Computed values

| crystal | symmetry | case | functional | remark | result |
|---|---|---|---|---|---|
| WSi2 | I4/mmm | F migration by the interstitial mechanism, in the fastest direction, within the (001) plane, under 1 bar each of HF and H2, as if the solution stayed dilute and no compound formed | r2SCAN + harmonic transition-state theory | not checked against measurements | log10 of the permeability in atoms/(m s) (100 °C) -63.8; log10 of the permeability in atoms/(m s) (400 °C) -27.5; log10 of the permeability in atoms/(m s) (800 °C) -10.6 |
| an O vacancy in amorphous In-Ga-Zn oxide (In:Ga:Zn = 1:1:4) | - | - | DD-PBE0 + transition-state theory with r2SCAN prefactors | a learned potential made the glass; not checked against measurements | standard deviation over samples of the activation energy of the defect's diffusivity (charge +2, 100 to 400 °C) 0.16 eV |
| gaseous Zn4(C4H10NO)4(Me)4 (C4H10NO has SMILES CCN([O-])CC) | - | from the crystal with space group P21/c, 4 formula units per primitive cell | rev-vdW-DF2 | - | dipole moment 1.73 D; mean Zn-O bond length 2.071 Å; mean Zn-C bond length 1.975 Å; mean Zn-N bond length 2.158 Å |
| a-HfO2 slab with a surface OH concentration of 6.7 per nm² | - | reaction O-AlMeCl* + H2O → O-AlCl(OH)* + CH4 (co-reactant's ligand exchange; following O-H* + AlMe2Cl → O-AlMeCl* + CH4; the grafted Al is bonded to one O and one OH of the surface), 1.19 nm² cell | transition-state theory on r2SCAN+rVV10 | this method missed its lab check on barriers; one patch of a glass that a learned potential made; the barrier may be largely the molecule's release from another site | log10 of the rate of crossing the barrier in s⁻¹ (from the gas at 1 Torr, per free site, 100 °C) 0.5; log10 of the rate of crossing the barrier in s⁻¹ (from the gas at 1 Torr, per free site, 200 °C) 0.6; log10 of the rate of crossing the barrier in s⁻¹ (from the gas at 1 Torr, per free site, 300 °C) 0.8; log10 of the rate of crossing the barrier in s⁻¹ (from the gas at 1 Torr, per free site, 400 °C) 0.9; log10 of the rate constant of crossing the barrier in s⁻¹ (from the adsorbed state, 100 °C) 0.8; log10 of the rate constant of crossing the barrier in s⁻¹ (from the adsorbed state, 200 °C) 3.1 |
| amorphous Ta2O5 with 4.7 OH per nm² | - | etch step *Ta + *OH + HF(g) → *Ta-F + H2O(g) (HF turning OH into H2O), at a site with one Ta that starts bonded to O at 1.90, O at 1.90, O at 1.90, O at 2.04, O at 2.09 and O at 2.10 Å, 1.27 nm² cell | r2SCAN+rVV10 | one patch of a glass that a learned potential made; the saddle covers only a later part of the step; the surface is metastable, as it has a lower form; so low a frequency is only rough | lower bound on the transition state's imaginary frequency 143 cm-1 |
| monoclinic zirconium dioxide | P21/c, #14 | substitutional Nb impurity at the Zr site (Nb_Zr), charge -1, spin 1, about C1 symmetry, nucleus: Zr with 7 O at 2.05 to 2.29 Å, 3.43 Å from the atom with the most spin | HSE | not checked against measurements | quadrupole coupling eQVzz/h of ⁹¹Zr -20.5 MHz; field-gradient asymmetry η 0.67 |
| second transition state in the aqueous cleavage of the Si-C bond of SiF3-CH2NH2 (a cluster model of a low-k film, as made or after a plasma) by HF | - | 3 further explicit waters, etchant at 1 mol/L, associative path; at this point: Si-F forms and 3 H transfers | ωB97M-V/SMD//B3LYP-D4 | - | Si-C Wiberg bond order (bond to the leaving group) 0.68; intrinsic atomic orbital charge on the central Si 1.88 e; intrinsic atomic orbital charge on the leaving C -0.56 e; Si-F Wiberg bond order (forming bond) 0.19 |
| the reaction RuCl2(CO)3* → RuCl(CO)3* + Cl* on Al-terminated RuAl(100) precovered with 13.0 H per nm² | - | 1.07 nm² cell | harmonic transition-state theory on RPBE//rev-vdW-DF2 | the layer rearranges into a higher form than its reference, and a lower one may exist; it may split as it lands; may be too fast, as any rise to the separated fragments isn't counted | log10 of the forward rate constant in s⁻¹ (200 °C) 10.7; log10 of the forward rate constant in s⁻¹ (300 °C) 11.0; log10 of the forward rate constant in s⁻¹ (400 °C) 11.3 |
| the reaction Ni(CH2CHCH2)2(g) → Ni(s) + 4/3 CH3CHCH2(g) + C2H2(g) | - | - | rev-vdW-DF2 | this method missed its lab check, putting depositions too far uphill | electronic reaction energy 0.97 eV; reaction free energy with each gas at 1 bar (200 °C) -0.19 eV; reaction free energy with each gas at 1 bar (300 °C) -0.42 eV; reaction free energy with each gas at 1 bar (400 °C) -0.64 eV |
| V_O–N complex near the a-Al2O3/a-InGa3Zn2O8 interface | - | 0.7 Å into the amorphous Al2O3 from interface 1 | HSE | one site in one model; a metastable level; a lower electronic state wasn't relaxed; includes a wider rearrangement of the stack; an unsure charge correction; its depth differs with its charge; this method missed its lab check | transition level above valence band of amorphous InGa3Zn2O8 (+4/+3) 2.60 eV |
| CoCl on the Co/Si-terminated (100) surface of CoSi at an initial Cl coverage of 8.5 atoms nm⁻² | - | 1.17 nm² cell | r2SCAN+rVV10//rev-vdW-DF2 | the same calculation in rev-vdW-DF2 missed its lab check on clean surfaces; the surface itself rearranges; the energy of spin polarization is rev-vdW-DF2's; the layer rearranges into a higher form than its reference, and a lower one may exist; an adsorbed state may be short-lived; the slab's lower magnetic state isn't used | change in adsorption energy from the clean surface (positive if weaker) 1.87 eV |
| initially bare rutile SnO2(110), after adsorbing 2.3 HBr per nm² | - | 1.29 nm² cell | HSE06//r2SCAN+rVV10 | sensitive to the slab's thickness | highest occupied level of the slab's upper half (relative to vacuum) -8.39 eV; lowest unoccupied level of the slab's upper half (relative to vacuum) -5.39 eV |
| amorphous Ni50Zr50 with one Ni atom replaced by Na | - | mean over sites | r²SCAN | this method missed its lab check; a learned potential made the glass; only 1 site gave a value; sites were chosen for an easy hop of the host's atom | activation energy of the vacancy hop relative to Ni's own (barrier difference less binding) -0.67 eV |
| interstitial Ni in amorphous As2Se3 | - | mean over cells' lowest sites | r²SCAN | not checked against measurements; a learned potential made the glass; the guest binds to a flaw of the glass in some cells | transition level above valence band (+2/+1) 0.11 eV; transition level above valence band (+1/0) 0.25 eV; transition level above valence band (0/-1) 1.05 eV |
| gas-phase abstraction Rh(EtCp)(chd) + Br → Rh(cyclo[C(CHCH3)CHCHCHCH])(chd) + HBr | - | chd: 1,3-cyclohexadiene | ωB97M-V//ωB97X-D3(BJ) | - | Eckart tunneling factor at the highest transition state (100 °C) 1; Eckart tunneling factor at the highest transition state (200 °C) 1; Eckart tunneling factor at the highest transition state (300 °C) 1; Eckart tunneling factor at the highest transition state (400 °C) 1 |
| Pd2Si | P-62m | He migration by the interstitial mechanism, at the highest saddle for diffusion in three dimensions, He next to 4 Pd and 1 Si | r²SCAN | rough, from a coarse k-mesh | relaxation volume 14.7 Å³ |
| In2O3 in the amorphous state | - | In atom (bonded to 5 O at 2.05 to 2.17 Å), defect-free, quenched sample 6 | HSE06 on r2SCAN geometries | such values missed their lab check, which had only other elements; a learned potential made the glass | quadrupole coupling C_Q of ¹¹⁵In -227 MHz |
| Ti3AlC(001)/m-HfO2(001)/Ti3AlC(001) stack | - | added F atom (bonded to 2 Hf at 2.08 Å with an angle of 142°; 2.7 Å into the monoclinic HfO2(001) from the electrode's outer plane) at F on O's site (2.7 Å into the monoclinic HfO2(001) from the electrode's outer plane) in a stack | r2SCAN ΔSCF | atoms' shifts narrowly missed their lab check; one small model of the interface; atoms move off their sites; the stack's own moments are left out; the oxide's binding energies are probably too high | core-level F 1s binding energy (from the Fermi level, calibrated to one measured line) 686.06 eV |
| α-quartz SiO2(10-10) with 7.6 vicinal silanols per nm² | - | etch step (*O)3SiF + HF(g) + HF(g) → (*O)2SiF2 + *OH + HF(g) (HF breaking the Si-O back bond, with a second HF as the proton's relay), 1.31 nm² cell | r2SCAN+rVV10 | the reference surface relaxed to a lower form | length of the new Si-F bond in the product 1.56 Å; length of the new O-H bond in the product 0.97 Å |
| Si(SiH3)3-H + H2O2 reaction (aqueous Si-H oxidation, cluster model of Si) | - | 6 further explicit waters, etchant at 1 mol/L, one-step oxidation | LC-ωPBE-D3(BJ)/SMD//B3LYP-D4 | this method missed its lab check; the change with temperature is unreliable | log10 of the Eyring rate per bond in s⁻¹ (80 °C, 1 mol/L of etchant) -13.4 |
| the first transition state in the aqueous cleavage of the Si-O bond of Si(OH)3-OAs(OH)2 (a cluster model of arsenic-doped oxide) by F⁻ with NH4⁺ | - | 3 further explicit waters, etchant at 1 mol/L, its parts already together, associative path; at this point: Si-F forms | B3LYP-D4/C-PCM | - | Si-O distance (bond to the leaving group) 1.638 Å; magnitude of the imaginary frequency 164 cm-1; Si-F distance (forming bond) 2.123 Å; angle between the forming bond and the bond to the leaving group 86 degrees |
| V_Si near the interface of SiO2 on a strain-relaxed Si0.5Ge0.5(001) substrate | - | 4.9 Å into the Si0.5Ge0.5 from interface 2, at a site bonded to 2 Ge + 2 Si | HSE | one site in one model; the defect moves or rebonds away from this site; its rebonding leaves an atom further out short of a bond | net spin moment (charge state -2) 0.00 μB; shortest distance across the vacancy, Si-Si (charge state -2) 2.36 Å |
| TaN | P-62m | interstitial Ru | optB86b-vdW on r2SCAN geometries | not checked against measurements; may not be converged with the cell's size | solution energy (against bulk Ru) 7.65 eV |
| beta-silicon nitride | - | P–Hf defect pair (P_Si–Hf_Si), charge 0, spin 1/2, about C1 symmetry, nucleus: Si with 4 N at 1.66 to 1.74 Å, 3.05 Å from the atom with the most spin | HSE | this charge is never the stable one; the isotropic part lacks core polarization | isotropic ²⁹Si hyperfine coupling a -41.0 MHz; axial ²⁹Si hyperfine coupling b (A∥ = a + 2b) -2.25 MHz |